DFT results

Hg2GaC in #14 by DFT-r2SCAN -> net magnetization 0.00 μ_B/atom
GeSi2As in #166 by r2SCAN+D4 -> net magnetization 0.00 μ_B/atom
Cs3Hf3Ge3TaO16 in #160 by r2SCANh -> net magnetization 0.00 μ_B/atom
Cr4RuC4 in #160 by DFT-r2SCAN (remark: the magnetic order is undecided) -> net magnetization 0.00 μ_B/atom
SrPb(BO3)2 in #148 by DFT-r2SCAN -> net magnetization 0.00 μ_B/atom
Ba3Ir in #63 by optB86b-vdW -> net magnetization 0.00 μ_B/atom
Sc2Nb2C3 in #123 by DFT-r2SCAN -> net magnetization 0.00 μ_B/atom
YScO3 in #73 by DFT-r2SCAN -> net magnetization 0.00 μ_B/atom